Calculated properties

[RPBE-D3(0) on r²SCAN+rVV10 geometries] single carbon atom on an unsupported h-BN monolayer missing one boron atom, where it lands: total m_spin = 1 Bohr magnetons
[HSE06 on r²SCAN geometries] amorphous InGaZnO4 (a-InGaZnO4), O atom (bonded to 1 In, 1 Ga and 2 Zn; 3.32 Å from the defect) at an O vacancy (charge +2; the missing O was bonded to 1 In, 1 Ga and 1 Zn; nearest metals Ga at 2.3 Å, In at 2.5 Å, Zn at 2.7 Å, Ga at 2.7 Å and Ga at 3.2 Å) (remark: such values missed their lab check; a learned potential made the glass): C_Q(¹⁷O) = 1.86 MHz
[RPBE//rev-vdW-DF2] elementary step COH* → OH* + C* over Ru(0001) in the presence of 9.8 preadsorbed O* per nm², 1.02 nm² cell (remark: the barrier may be too high, as the path starts above the reactants' lowest state): activation energy (Ea) relative to the adsorbed reactant state = 2.36 eV, reverse activation energy relative to the separately adsorbed products = 1.07 eV, change in transition-state energy from the clean surface, with both energies relative to the gas = 1.67 eV
[TASK] interstitial H near the interface of amorphous HfO2 on amorphous In3GaZn2O8, 0.1 Å into the amorphous HfO2 from interface 2, bonded to 1 O at charge +1, bonded to 1 Hf + 1 In at charge -1 (remark: one site in one model; one charge is only metastable; its depth differs with its charge; the same calculation in HSE06 missed its lab check): Et − Ev (+1/-1), a-In3GaZn2O8 = 2.60 eV
[r²SCAN + dilute-defect thermodynamics] hexagonal Ti5Si3 (space group No. 193), titanium self-interstitial, in an open site, not as a dumbbell, lowest such form found (remark: not checked against measurements; uses lower magnetic states in which it wasn't relaxed): apparent defect formation energy at 300 °C, stoichiometric composition = 2.95 eV, Arrhenius formation energy at 300 °C in Si-rich material (0.2 at.% excess Si) = 3.91 eV, Arrhenius formation energy at 300 °C in Ti-rich material (0.2 at.% excess Ti) = 2.35 eV
[HSE] Si2N2O (space group Cmc21), O on N's site next to a vacancy of Si, in its lowest form at each charge (remark: not checked against measurements): E(+1/0) - E_VBM = 1.33 eV, d(ET − EV)/dp, +1/0 level = -4 meV/GPa, pressure derivative of the (+1/0) level depth below the conduction-band minimum = 62 meV/GPa
[transition-state theory on optB88-vdW//r²SCAN+rVV10 (no better than guessing on published processes)] clean (110) surface of tungsten in comparison with amorphous SiO2 bearing 4.1 OH per square nanometer, initial uptake of trimethylaluminium with no inhibitor, precursor at 10 Pa (remark: r2SCAN+rVV10 missed its lab check on sticking probabilities; first steps on ideal surfaces, not a film's selectivity; one patch of a glass that a learned potential made; the slab has a lower form; this approach missed its lab check on selectivity; uptake on W(110) may be too high): log10(R_W(110)/R_SiO2) for uptake at 150 °C = 0.0, log10(R_W(110)/R_SiO2) for uptake at 250 °C = 0.0, log10(R_W(110)/R_SiO2) for uptake at 350 °C = 0.0
[LDA] cation-codoped polar orthorhombic HfO2 containing Sc (3.12% of cation sites) and Nb (3.12% of cation sites), stress-free, one quasi-random Hf30ScNbO64 cell, uniform polarization reversal with the polar and spacer layers swapping roles (remark: not checked against measurements): reaction energy of polarization switching, E_final − E_initial, without dopant rearrangement = -0.1 meV per formula unit, half of the polarisation reversal 2P_s along the c-axis = 57.1 μC/cm²